DFT (PBE) run on 2H-WSe2, neutral Se vacancy (V_Se), 24-atom cell, Se-rich (remark: doubtful: it includes the strain energy of another functional's geometry) finished: ΔE_f = 2.8 eV
r2SCAN meta-GGA run on CsRbKCrF6 (space group F-43m, #216), neutral Cs-on-Rb antisite defect (Cs_Rb), 40-atom cell, from the pure elements finished: ΔE_f = -0.1 eV
DFT (PBE) run on ordered Cs0.25K0.75Cl (space group Pm-3m, #221), neutral Cl vacancy (V_Cl) (next to 6 K), 32-atom cell, from the pure elements finished: ΔE_f = 4.4 eV
DFT-LDA run on SnPbGe2Se4 (space group Pm, #6), neutral Ge vacancy (V_Ge) (site 1 of 2), 32-atom cell, from the pure elements finished: ΔE_f = 1.3 eV
MACE-MPA-0 (machine-learned potential) run on GaAlN2 (space group P3m1), neutral Al vacancy, 36-atom cell, from the pure elements finished: ΔE_f = 8.3 eV
DFT-LDA run on WMoSTe3 (space group P-3m1), neutral W-on-Te antisite (site 1 of 3), 36-atom cell, from the pure elements (remark: doubtful: it includes the strain energy of another functional's geometry) finished: ΔE_f = 4.4 eV
rev-vdW-DF2 run on W3MoSe6Te2 (space group P-6m2, #187), neutral native W interstitial (W_i), 36-atom cell, from the pure elements (remark: doubtful: the cells may differ in a second way, such as a distortion that only some of them made, so their differences needn't come from the stated change) finished: ΔE_f = 3.1 eV
optB88-vdW run on Pt3TeSe5 (space group Cm, #8), neutral Pt vacancy (V_Pt) (next to 6 Se), 27-atom cell, from the pure elements (remark: doubtful: it includes the strain energy of another functional's geometry) finished: ΔE_f = 1.8 eV